Simulation summary

| Formula | Space group | System | experiment | Method | Electron affinity (EA) [eV] |
|---|---|---|---|---|---|
| magnesium monoxide(110) | F-43m | film 16.3 angstroms in thickness | MgO (Fm-3m): electron affinity = 1.2 eV | MS2 | 2.39 |